DFT results

crystal	space group	experiment	method	result
orthorhombic Mn₅ON₄	Immm	-	r²SCAN	ω_p 4.25 eV; v_F,rms 4.56 ×10⁵ m/s; ρλ 13.0 ×10⁻¹⁶ Ω m²; plasma frequency along the direction where it is lowest 3.31 eV; ω_p,max 5.53 eV; ρλ product along the best axis 8.19 ×10⁻¹⁶ Ω m²
Fe5Ni3	Fmmm	Fe0.625Ni0.375 (alloy): saturation moment per atom = 1.914 μB (2 K, mean moment, mainly fcc)	r²SCAN	total magnetic moment per atom 2.01 μB/atom
monoclinic Cu₂TiTe₃ (copper titanium telluride)	C2/m	-	r²SCAN	K/μ 1.66; v_l 3.56 km/s; shear-wave speed c_s 2.06 km/s; average sound velocity 2.28 km/s; Debye temperature θ_D 236 K; κ_ph,min 0.52 W/m·K
TiP2O7	P21/c	-	r2SCAN shifted to the HSE06 gap	refractive index n (λ → ∞) 1.75; high-frequency dielectric constant 3.08; refractive index at a wavelength of 589 nm 1.80; long-wavelength refractive-index anisotropy 0.074; birefringence at 589 nm 0.088; Abbe number (ν_d) 25
orthorhombic AsTe₅	Cmmm	-	r2SCAN+rVV10	ε_2^inter(3 eV) 5.3; ε_2^inter(5 eV) 1.6
orthorhombic intermetallic Sr₂Au₃Al₅	Ibam	-	r²SCAN	modulus of elasticity in shear 34.9 GPa; modulus of elasticity in tension 90.9 GPa; Poisson coefficient 0.30; density 7.05 g/cm^3; bulk modulus of elasticity 76.0 GPa; universal anisotropy factor A_U 0.38
monoclinic Y₄Ni₂Ge₄Bi	C2/m	-	r²SCAN	E_form -0.82 eV atom⁻¹
monoclinic intermetallic Ca₃Mg₇Rh₄	C2/m	-	r²SCAN	CIELAB lightness L* 83; colour parameter a* 1; CIELAB b* (+ yellow, − blue) 3; CIE 1976 a,b chroma 3
tetragonal La₂Cu₄SnGe₃ (lanthanum copper tin germanide)	P-4m2	-	r²SCAN	CIELAB lightness L* 77; colour parameter a* -1; CIELAB b* (+ yellow, − blue) 2; CIE 1976 a,b chroma 2
Sr2Mg(BO3)2	C2/m	-	r2SCAN shifted to the HSE06 gap	principal index of refraction at λ = 589 nm with vibration direction 12° from c 1.68; RI at 589 nm (along b) 1.74; n(589 nm) at 17° from the a axis 1.76
orthorhombic intermetallic YCu₂Zn₅	Immm	-	r²SCAN	mean Bader charge on yttrium atoms 1.71 e; mean Bader charge on copper atoms -0.63 e; mean Bader charge on zinc atoms -0.09 e
orthorhombic KCuPuS₃ (potassium copper plutonium sulfide)	Cmcm	-	r²SCAN	site-projected magnetic moment of Cu -0.11 Bohr magnetons; site-projected magnetic moment of Pu 4.12 Bohr magnetons